Calculated properties

a (10-13) grain boundary in ruthenium doped substitutionally with sulfur at the site of small local atomic volume was studied in r²SCAN, where its energy of segregation per defect equals -0.95 eV and its excess volume V_ex equals 0.640 Å.
a Σ9(221) copper grain boundary with carbon in interstice 1 and oxygen substituted at the spacious site was studied in r2SCAN (VASP, on a learned potential's structure, cutoff ev: 450, mesh ang: 32), where its energy of segregation per defect equals -0.88 eV.
Within r²SCAN, a Σ13(510) CSL boundary in Mo whose atomic site of small local volume is vacant is found to have an energy of segregation per defect of -2.94 eV, an E_GB of 2.01 J/m2, an excess volume V_ex of 0.218 Å and a specific resistance AR of 0.585 fΩ m².
a Σ5(310) grain boundary in Mo with C in hole 1 and C in hole 3 and S for its roomy atom and S for its tight atom, in a 3-fold cell was studied in r²SCAN, where its energy of segregation per defect equals -1.26 eV, its E_GB equals 0.13 J/m2, its excess volume V_ex equals 1.24 Å and its specific resistance AR equals 1.303 fΩ m².
Within PET-MAD (a learned potential), a Σ19(331) boundary in iridium with oxygen occupying interstitial position 1 is found to have an energy of segregation per defect of -1.56 eV, an E_GB of -0.24 J/m2 and an excess volume V_ex of 0.696 Å.
Within r2SCAN (VASP, on a learned potential's structure, coarse mesh), the Mo Σ9(114) GB with S segregated to the spacious substitutional site is found to have an energy of segregation per defect of -1.58 eV and an E_GB of 0.92 J/m2.
a Σ7(123) grain boundary in Mo, second form, with C for its tight atom was studied in r²SCAN, where its energy of segregation per defect equals -2.96 eV and its excess volume V_ex equals 0.321 Å.
Within r2SCAN (VASP, on a learned potential's structure, cutoff ev: 450, mesh ang: 32, relaxed ang: 5, semicore: True), a Σ13(134) grain boundary in Mo with O in hole 3 and C for its roomy atom and its tight atom taken out is found to have an energy of segregation per defect of -1.54 eV and an E_GB of 0.97 J/m2.
a Σ11(113) grain boundary in Co with Si for its tight atom was studied in r2SCAN (our DFT code, grain ang: 15, mesh ang: 45, relaxed ang: 10), where its energy of segregation per defect equals 0.19 eV and its E_GB equals 0.88 J/m2.
Within PET-MAD (a learned potential), the C-decorated (10-13) grain boundary of Ru (interstitial site no. 1) is found to have an energy of segregation per defect of -0.98 eV and an excess volume V_ex of 0.264 Å.
Within r²SCAN, the S-doped Cu Σ13(320) GB (interstitial site 1) is found to have an energy of segregation per defect of -1.12 eV and an excess volume V_ex of 0.862 Å.
Within r2SCAN (VASP, on a learned potential's structure, cutoff ev: 450, mesh ang: 45), the vacancy-containing Ir Σ9(221) GB (host atom missing from the site with large free volume) is found to have an energy of segregation per defect of -1.32 eV and an E_GB of 1.46 J/m2.
a Σ5(210) boundary in Cu with C segregated interstitially at both position 1 and position 2 was studied in r2SCAN (VASP, on a learned potential's structure, cutoff ev: 450, mesh ang: 32), where its energy of segregation per defect equals -1.32 eV and its E_GB equals -1.96 J/m2.
Within r2SCAN (our DFT code, on a learned potential's structure, mesh ang: 32), the O-decorated (11-21) grain boundary of Ru (interstitial site no. 2) is found to have an energy of segregation per defect of -0.77 eV and an E_GB of 0.45 J/m2.
a Σ13(510) grain boundary in Mo with O in hole 1 was studied in r²SCAN, where its energy of segregation per defect equals -2.24 eV, its E_GB equals 0.54 J/m2 and its excess volume V_ex equals 0.315 Å.
Within LDA (VASP, on a learned potential's structure, mesh ang: 32), Rh Σ11(113) GB + Si_Rh at the loose site is found to have an energy of segregation per defect of -0.33 eV.